HSE06@PBE gives ordered Sn0.5Si0.5O2 (#113) a calculated largest E_g near the Fermi energy of 3.930 eV and a calculated E_LUMO − E_HOMO of 3.930 eV.
PBE gives a neutral Te antisite on the Ga site (TeGa) (next to 1 Ga and 3 Te) in a sheet of ordered GaTe0.5Se0.5 (36-atom cell) a calculated largest E_g near the Fermi energy of 0.312 eV and a calculated E_LUMO − E_HOMO of 0.000 eV.